Simulation summary

Calculations on the (110) surface of Rb3BrI2 (P4/mmm) (9.1 Å film) with PET-OMAD-S (machine-learned potential) yield a surface energy per unit area of 0.1 J/m².
With revPBE, we obtain for a Pb₅Se₂Te₃(010) slab (C2/m) (film 12.6 angstroms in thickness) (remark: doubtful: it includes the strain energy of another functional's geometry) a surface energy per unit area of 0.1 J/m².
With PBEsol, we obtain for a Heusler SnCo₂Zr(110) slab (Fm3̄m) (film 4.4 angstroms in thickness) a surface energy per unit area of 1.7 J/m².
With rigid-ion Morse (force field), we obtain for the (0001) surface of alpha-quartz GeO2 (P3221) (9.5 Å film) a surface energy per unit area of 1.2 J/m².
With PBEsol, we obtain for a β-SbO₂(001) slab (C2/c) (film 6.5 angstroms in thickness) a surface energy per unit area of 1.6 J/m².
In the lab, Cd (phase not stated) shows a mean surface energy of 0.67 J/m² (573 K). Calculations on a hcp Cd(0001) slab (film 15.9 angstroms in thickness) with PBEsol yield a surface energy per unit area of 0.6 J/m².
With PBEsol, we obtain for a fluorite-type NiSi₂(110) slab (film 5.8 angstroms in thickness) (remark: doubtful: it includes the strain energy of another functional's geometry) a surface energy per unit area of 1.6 J/m².
Calculations on a Ge₅Si₂C(112̄0) slab (P3m1) (film 5.6 angstroms in thickness) with LDA yield a surface energy per unit area of 0.9 J/m².
With PBEsol, we obtain for a Zn₂CuNi(110) slab (Pmmm) (film 8.4 angstroms in thickness) a surface energy per unit area of 1.5 J/m².
Calculations on a ZnPtCa₂(010) slab (Amm2) (film 8.5 angstroms in thickness) with PET-OMat-S (machine-learned potential) yield a surface energy per unit area of 0.6 J/m².
With PBEsol+D3, we obtain for a zincblende BiTl(110) slab (film 14.5 angstroms in thickness) (remark: doubtful: it includes the strain energy of another functional's geometry) a surface energy per unit area of 0.4 J/m².
Calculations on a CoIrGe₂(001) slab (P2₁) (film 4.8 angstroms in thickness) with PBE (remark: doubtful: it includes the strain energy of another functional's geometry) yield a surface energy per unit area of 1.0 J/m².
Calculations on a NiPtGe₂(010) slab (Pmc2₁) (film 12.1 angstroms in thickness) with PET-OMat-S (machine-learned potential) yield a surface energy per unit area of 1.4 J/m².
With PBE, we obtain for the (010) surface of IrPtSi2 (Pmc21) (12.2 Å film) a surface energy per unit area of 2.1 J/m².
Calculations on the (001) surface of SnS2 (Fd-3m) (7.8 Å film) with PET-OMat-S+D3(BJ) (machine-learned potential) yield a surface energy per unit area of 0.5 J/m².
With revPBE, we obtain for the (100) surface of ZnTeO4 (Pnma) (9.7 Å film) (remark: doubtful: it includes the strain energy of another functional's geometry) a surface energy per unit area of 1.1 J/m².